Calculated properties

## Zr7N (space group R-3)
DFT-PBEsol results
lowest Drude plasma frequency in any crystal direction: 3.13 eV
plasma frequency maximized over polarization directions: 3.42 eV
RMS Fermi velocity vF,rms: 2.54 10⁵ m/s
ρλ: 12.2 10⁻¹⁶ Ω m²
best-axis resistivity scaling figure of merit ρ0 × λ: 11.6 10⁻¹⁶ Ω m²
resistivity scaling figure of merit ρ0 × λ (worst axis): 13.4 10⁻¹⁶ Ω m²

## MoTi3Y2O12 (space group P-1)
DFT (r2SCAN) results
volume per atom: 11.5 Å³ per atom

## Pb3O5C (space group Pnma)
hybrid DFT (HSE06) results
calculated energy gap: 3.32 eV

## Al2CTe (space group I-42d)
DFT (r2SCAN) results
volume per atom: 18.7 Å³ per atom

## ZnCdP2S6 (space group R3)
r2SCAN+rVV10 results
remark: or more
highest hole effective mass in any crystal direction: 50 m0

## NbNi2Si2 (space group I4/mmm)
DFT-PBE results
lowest Drude plasma frequency in any crystal direction: 3.18 eV
plasma frequency maximized over polarization directions: 4.20 eV
RMS Fermi velocity vF,rms: 3.37 10⁵ m/s
ρλ: 14.0 10⁻¹⁶ Ω m²
best-axis resistivity scaling figure of merit ρ0 × λ: 11.3 10⁻¹⁶ Ω m²
resistivity scaling figure of merit ρ0 × λ (worst axis): 15.9 10⁻¹⁶ Ω m²

## Li3SbTe8 (space group I4/mmm)
r2SCAN+rVV10 results
formation energy per atom: -0.38 eV/atom

## InBiBa2O6 (space group Fm-3m)
DFT (r2SCAN) results
calculated energy gap: 0.08 eV

## InGaO3 (space group R3c)
r2SCAN, averaged at 300 K results
average effective mass of holes: 2.42 m0

## InPt2Sb (space group Pbcm)
DFT (r2SCAN) results
volume per atom: 20.4 Å³ per atom

## Rb3Pb3BiO6 (space group R3)
DFT (r2SCAN) results
magnetic moment per atom: 0.00 Bohr magnetons per atom

## TlLaGeCl6 (space group P3)
hybrid DFT (HSE06) results
calculated minimum direct energy gap: 4.20 eV